First-principles data

Compound & Symmetry & System & lab value & Theory & ΔHf [eV atom⁻¹] \\
\hline
PdZr2AsTe2 & #166 & - & - & r2SCAN & -0.94 \\
Bi2Se2S & #166 & - & - & rev-vdW-DF2 & -0.40 \\
Ni6RuPt5 & Pmmm & - & - & r2SCAN & -0.08 \\
Sm23Mg4Pt7 & P63mc & - & - & r2SCAN & -0.64 \\
TaN & #174 & - & TaN (hexagonal): formation enthalpy -252.5 kJ/mol & r2SCAN & -1.33 \\
RuPt4Ga2 & #72 & - & - & r2SCAN & -0.33 \\
Sr7Sn23Sb2O32 & #1 & - & - & HSE06 & -1.56 \\
Rb2Ba2Te3 & I213 & - & - & r2SCAN+rVV10 & -1.68 \\
Lu3Ru2In & #63 & - & - & rev-vdW-DF2 & -0.40 \\
FeRuIrGe & #11 & - & - & r2SCAN & -0.19 \\
GaSn3I5Cl4 & P-3 & - & - & r2SCAN & -0.82 \\
K11Pt4(HSO3)4(SO3)4Br2Cl7 & #1 & no spin & - & r2SCAN & -1.53 \\